Computed values

| formula | symmetry | case | theory | remark | result |
|---|---|---|---|---|---|
| NbRuCo | - | (11-20)-oriented film, thickness ≈ 8 Å, Ni substituted for the outermost Co | DFT-r2SCAN | - | N(E) within ~0.2 eV of E_F 0.823 states/eV per atom |
| trigonal Ta2Nb | P-3m1 | - | LDA (VWN) | - | N(E) within ~0.2 eV of E_F 1.310 states/eV per atom; average Fermi velocity 3.762 10⁵ m/s |
| Ti6In2N | - | (111) film, about 10 Å thick (on the ordered crystal's own axes) | DFT-r2SCAN | - | N(E) within ~0.2 eV of E_F 1.199 states/eV per atom |
| rhombohedral Mg4Pt3 | R-3m | - | GAM | - | N(E) within ~0.2 eV of E_F 0.356 states/eV per atom |
| tetragonal HfNbSn | I4/mmm | (100) surface plane, 8.0 Å thick | rMS-RPBEl | - | N(E) within ~0.2 eV of E_F 1.193 states/eV per atom |
| tetragonal VCoPtPd | I-4m2 | (100) surface plane, 5.6 Å thick | DFT-r2SCAN | doubtful: the cells may be in different spin or electronic states, so their differences needn't come from the stated change | N(E) within ~0.2 eV of E_F 0.940 states/eV per atom; spin polarization around the Fermi energy -2.62 %; maximum site-projected spin moment 1.925 μB |
| ScAuIn | P63/mmc | (11-20) surface, 9.5 Å film | DFT-HSE06 | - | N(E) within ~0.2 eV of E_F 0.548 states/eV per atom |
| Zr2CuZn6 | - | (0001)-oriented film, slab thickness of about 11 Å, indexed in the ordered cell, Zn atoms nearest the surface replaced with Hg | DFT-r2SCAN | - | N(E) within ~0.2 eV of E_F 0.662 states/eV per atom |
| cubic MgRuNiAl | F-43m | (110) surface plane, 8.4 Å thick | optB88-vdW | doubtful | N(E) within ~0.2 eV of E_F 0.740 states/eV per atom |
| orthorhombic WRuCu2Al6 | Amm2 | (010) surface plane, 8.5 Å thick | SOGGA | - | N(E) within ~0.2 eV of E_F 0.478 states/eV per atom |
| trigonal TiNb2Ru3 | P-3m1 | (10-10) surface plane, 3.8 Å thick | vdW-DF3-opt2 | doubtful | N(E) within ~0.2 eV of E_F 0.933 states/eV per atom |
| orthorhombic VWAsP | Pmn2_1 | (010) surface plane, 17.1 Å thick | r2SCAN+D3(BJ)-ATM | - | N(E) within ~0.2 eV of E_F 0.531 states/eV per atom |
| monoclinic Ti3CuAl2 | P2/m | (001) surface plane, 13.7 Å thick | r2SCAN+D3(BJ)-ATM | - | N(E) within ~0.2 eV of E_F 1.088 states/eV per atom |
| L12 Fe3Ni | - | - | WC | - | N(E) within ~0.2 eV of E_F 1.469 states/eV per atom; average Fermi velocity 2.430 10⁵ m/s; spin polarization around the Fermi energy 18.19 %; maximum site-projected spin moment 1.880 μB |
| Ba2YS3 | P-3m1 | - | DFT (LDA) | - | N(E) within ~0.2 eV of E_F 0.293 states/eV per atom |
| NbV5W4 | P4/mmm | (110) surface, 4.3 Å film | DFT-r2SCAN | - | N(E) within ~0.2 eV of E_F 1.431 states/eV per atom |